Computed values

At the r²SCAN+U level, rhombohedral ZnNi3O7 (R-3, rhombohedral) shows an E_f of -0.89 eV per atom. At the r²SCAN+rVV10 level, Ba4Se3S (R-3m) shows an E_f of -2.40 eV per atom. According to r²SCAN+U, DyCrTeO6 (P-31c) has an E_f of -2.42 eV per atom. According to r²SCAN, cubic CdSc2S4 (Fd-3m, cubic) has an E_f of -1.82 eV per atom. According to r²SCAN+U, triclinic MgCrSF5 (P-1, triclinic) has an E_f of -2.78 eV per atom. According to r²SCAN, Sn(SeO3)2 (Pa-3) has an E_f of -1.14 eV per atom. At the r²SCAN+U level, tetragonal RbFeF4 (P4/mbm, tetragonal) shows an E_f of -2.83 eV per atom. According to r²SCAN+U, rhombohedral CoGeF6 (R-3, rhombohedral) has an E_f of -2.58 eV per atom. According to r²SCAN+rVV10, NaCl-type CeP has an E_f of -1.74 eV per atom. At the r²SCAN+rVV10 level, tetragonal ZnInAlTe4 (I-4, tetragonal) shows an E_f of -0.51 eV per atom. According to r²SCAN, monoclinic YCuMgSe3 (P21/m, monoclinic) has an E_f of -1.42 eV per atom. At the r²SCAN+U level, Ba2MnTaO6 (I4/mmm) shows an E_f of -3.08 eV per atom. At the r²SCAN+rVV10 level, rhombohedral Ca6N2Te3 (R-3c, rhombohedral) shows an E_f of -1.58 eV per atom. At the r²SCAN level, orthorhombic TeO2 (Ima2, orthorhombic) shows an E_f of -1.02 eV per atom. As measured, TeO2 (P41212) has a formation enthalpy of -322.6 kJ/mol (298 K). At the r²SCAN+rVV10 level, orthorhombic Sr2SnSe3 (Immm, orthorhombic) shows an E_f of -1.71 eV per atom. At the r²SCAN+U level, A-site-ordered perovskite PrCu3Fe4O12 shows an E_f of -1.61 eV per atom. At the r²SCAN level, NaYbS2 (R-3m) shows an E_f of -1.90 eV per atom. At the r²SCAN level, Be3Al2Si6O18 beryl shows an E_f of -3.08 eV per atom. Experimentally, it has a formation enthalpy of -9007 kJ/mol, or -3.2188 eV/atom (beryl, 298 K). According to r²SCAN, orthorhombic YbF3 has an E_f of -4.12 eV per atom. As measured, YbF3 (Pnma) has a formation enthalpy of -376 kcal/mol (298 K). According to r²SCAN+U, triclinic CuNiF5 (P-1, triclinic) has an E_f of -1.85 eV per atom. At the r²SCAN+U level, triclinic Ca2Co3O8 (P-1, triclinic) shows an E_f of -1.74 eV per atom. At the r²SCAN+rVV10 level, monoclinic MoO3 (Pc, monoclinic) shows an E_f of -2.02 eV per atom. Experimentally, MoO3 (Pnma) has a formation enthalpy of -737 kJ/mol. At the r²SCAN level, monoclinic V5Te4 (C2/m, monoclinic) shows an E_f of -0.54 eV per atom. At the r²SCAN level, rhombohedral TiMoC2 (R3m, rhombohedral) shows an E_f of -0.58 eV per atom. At the r²SCAN+rVV10 level, trigonal ordered CdTe0.2Se0.8 (P3m1, trigonal) shows an E_f of -0.67 eV per atom. At the r²SCAN level, cubic Ti3SiN4 (Pm-3m, cubic) shows an E_f of -1.27 eV per atom. At the r²SCAN level, BaTb2O4 (Pnma) shows an E_f of -3.58 eV per atom. According to r²SCAN, cubic ordered Ba0.75Sr0.25O (Pm-3m, cubic) has an E_f of -2.78 eV per atom. According to r²SCAN+rVV10, rhombohedral TlNdS2 (R-3m, rhombohedral) has an E_f of -1.68 eV per atom. According to r²SCAN, LiCa2C3H (P4/mbm) has an E_f of -0.38 eV per atom. At the r²SCAN+rVV10 level, hexagonal NaSnN (P63mc, hexagonal) shows an E_f of -0.23 eV per atom. At the r²SCAN+rVV10 level, orthorhombic EuAl2Se4 (Cccm, orthorhombic) shows an E_f of -1.43 eV per atom.